Calculations on WTaB2 (Amm2) with DFT (r2SCAN) yield a net magnetization of 0.00 μ_B/atom.
With r2SCAN+rVV10, we obtain for CsNaS (P4/nmm) a net magnetization of 0.00 μ_B/atom.
With DFT (r2SCAN), we obtain for Hf3GeN (Cmcm) a net magnetization of 0.00 μ_B/atom.
With DFT (r2SCAN), we obtain for LaRh3Ge (P4mm) a net magnetization of 0.00 μ_B/atom.
With DFT (r2SCAN), we obtain for Na2ThAs2 (P-3m1) a net magnetization of 0.00 μ_B/atom.
With r2SCAN+rVV10, we obtain for ZrPaSb (I4/mmm) a net magnetization of 0.00 μ_B/atom.
Calculations on HoPdCu4 (F-43m) with DFT (r2SCAN) (remark: 4f moments left out) yield a net magnetization of 0.00 μ_B/atom.
With DFT (r2SCAN), we obtain for Ga3Cu5S7 (Cm) a net magnetization of 0.00 μ_B/atom.
Calculations on Mo2ScNaO8 (C2/c) with DFT (r2SCAN) yield a net magnetization of 0.00 μ_B/atom.
Calculations on Be3Ir2Rh2 (I4/mmm) with DFT (r2SCAN) yield a net magnetization of 0.00 μ_B/atom.
Calculations on CsCl-type TlMg with DFT-PBEsol yield a net magnetization of 0.00 μ_B/atom.
With DFT (r2SCAN), we obtain for KCaCO3F (P-6m2) a net magnetization of 0.00 μ_B/atom.
Calculations on BeO2H2 (Aea2) with r2SCAN+rVV10 yield a net magnetization of 0.00 μ_B/atom.
With DFT (r2SCAN), we obtain for thiospinel CuIr2S4 (Fd-3m) a net magnetization of 0.00 μ_B/atom.
With BEEF-vdW, we obtain for TlCu2YP2 (P-3m1) a net magnetization of 0.00 μ_B/atom.
With DFT (r2SCAN), we obtain for Ni8AcYCa2 (R3m) a net magnetization of 0.05 μ_B/atom.